Calculated properties

formula	case	functional	result
gaseous CFBr3⁺	doublet, rearranged, cation of: tribromofluoromethane	ωB97X-D3(BJ)	C-F distance 1.306 Å; shortest C-Br distance 1.865 Å
gaseous CH2FO	name: fluoromethoxy radical	ωB97X-D3(BJ)	C-F distance 1.384 Å; C-H bond length 1.107 Å; C-O distance 1.315 Å
gaseous CF3Br	name: bromotrifluoromethane	ωB97X-D3(BJ)	C-F distance (center to ligand) 1.329 Å; C-Br distance 1.923 Å; Br-C-F angle 110 degrees; F-C-F angle 109 degrees
gaseous CF2I	name: difluoroiodomethyl radical	ωB97X-D3(BJ)	C-F distance (center to ligand) 1.322 Å; C-I distance 2.102 Å; F-C-F angle 110 degrees; F-C-I angle 115 degrees
gaseous CF2Br2⁻	doublet, anion of: dibromodifluoromethane	ωB97X-D3(BJ)	C-F distance (center to ligand) 1.338 Å; shortest C-Br distance (center to ligand) 2.057 Å; longest C-Br distance (center to ligand) 2.547 Å; Br-C-Br angle 126 degrees; smallest Br-C-F angle 105 degrees; largest Br-C-F angle 107 degrees
gaseous CFCl2Br⁻	doublet, anion of: bromodichlorofluoromethane	ωB97X-D3(BJ)	C-F distance 1.345 Å; C-Cl distance (center to ligand) 1.768 Å; C-Br distance 2.653 Å; Br-C-Cl angle 112 degrees; Br-C-F angle 104 degrees; Cl-C-Cl angle 111 degrees
gaseous CFClI2⁺	doublet, rearranged, cation of: chlorofluorodiiodomethane	ωB97X-D3(BJ)	C-F distance 1.318 Å; C-Cl distance 1.706 Å; shortest C-I distance 2.149 Å
gaseous CFCl2I	name: dichlorofluoroiodomethane	ωB97X-D3(BJ)	C-F distance 1.346 Å; C-Cl distance (center to ligand) 1.756 Å; C-I distance 2.132 Å; Cl-C-Cl angle 110 degrees; Cl-C-F angle 108 degrees; Cl-C-I angle 111 degrees